Within r²SCAN+rVV10, adsorbed WCl5 on the hydroxylated (-111) surface of monoclinic ZrO2, with 4.5 bridging OH groups per nm² (coverage 0.75 per nm², intact) (remark: a bond of the surface opens) is found to have a shortest bond from adsorbate Cl to surface Zr of 2.79 Å, a shortest bond from adsorbate W to surface O of 1.78 Å, a shortest hydrogen bond donated by surface O-H groups, H···Cl distance of 2.15 Å and a largest change in W–Cl bond distance upon adsorption of 0.214 Å.